| formula | symmetry | method | result |
|---|---|---|---|
| SrCaMo2O8 | I-4 | revTPSS | CBM effective mass 2.68 m_0 |
| YRuAl | P-62m | r²SCAN | electronic DOS in a window of about ±0.2 eV centered on the Fermi energy 0.546 states/eV per atom |
| Cd<sub>3</sub>Pd<sub>2</sub> | P-3m1 | GGA-PBEsol | lowest optical-branch frequency at the BZ center (negative for an imaginary mode) 84.36 1/cm |
| LiScO<sub>2</sub> | P6<sub>3</sub>/mmc | PBEsol+U | directional harmonic mean hole mass ⟨1/m<sub>h</sub>*⟩⁻¹ 1.130 m_0 |